Within the study of a defect (r²SCAN, against HSE06's band edges), the Cu_i defect in beta-SiC is found to have a mid-gap defect formation energy in the most favourable chemical-potential limit of 4.26 eV and a mid-gap formation enthalpy ΔH_f of the Cu interstitial (Δμ_Cu = 0 relative to the element) of 4.26 eV. Within the study of a defect (r²SCAN, against HSE06's band edges), the H_i defect in Ba3Sn2P4 in P21/c is found to have a mid-gap defect formation energy in the most favourable chemical-potential limit of 0.70 eV.